Calculated properties

crystal  space group  system  theory  remark  isotropic hyperfine coupling A_iso of the ⁷³Ge nucleus [MHz]  uniaxial part (A∥ − A_iso)/2 of the Ge-73 hyperfine tensor [MHz]
diamond-cubic Ge  #227  substitutional Au atom (Au_Ge), at the measured lattice, charge -2, spin 1/2, about Cs symmetry, nucleus: Ge with 4 Ge at 2.45 to 2.46 Å, 6.03 Å from the atom with the most spin, mean of 2 alike  DFT-HSE06  sensitive to the k-mesh; the isotropic part lacks core polarization  -16.4  -1.96
alpha-quartz GeO2  #152  Al incorporated on the Ge sublattice (Al_Ge), charge +1, spin 1, about C2 symmetry, nucleus: Ge with 4 O at 1.71 to 1.86 Å, 1.86 Å from the atom with the most spin, mean of 2 alike  r2SCAN on HSE06 geometries  the isotropic part lacks core polarization  6.01  0.19
zinc-blende Si0.5Ge0.5  -  Ni incorporated on the Si sublattice (Ni_Si), an ordered alloy, charge -1, spin 1/2, about Cs symmetry, nucleus: Ge with 1 Ni at 2.35 Å and 3 Si at 2.39 to 2.44 Å, 2.35 Å from the atom with the most spin, mean of 2 alike  DD-PBE0 on HSE06 geometries  not the lowest state that a search found; not HSE06's ground state; the isotropic part lacks core polarization  -53.1  -4.04